DFT results

compound & theory & remark & result \\
\hline
Au (110)/Li3NbO4 (100), coincidence cell 3 & r2SCAN+rVV10 & this method failed a lab check: work of separation & work of separation 0.616 J/m^2 \\
P-62m SrAs(10-10) on I-42d CuGaS2(103) & r2SCAN+rVV10 with HSE06 band edges & - & valence-band edge of the film above that of the substrate 0.263 eV; conduction-band edge of the film above that of the substrate -1.35 eV \\
CuAl (11-2)/CaO2 (001) & r2SCAN+rVV10 & this method failed a lab check: work of separation & work of separation 6.66 J/m^2 \\
Fm-3m TiC(100) on Ibam SiSe2(010) & r2SCAN+rVV10 & this method failed a lab check: work of separation & work of separation 0.372 J/m^2 \\